DFT results

V3Se [Pm-3n]
functional: WC
average volume per atom: 13 Å³/atom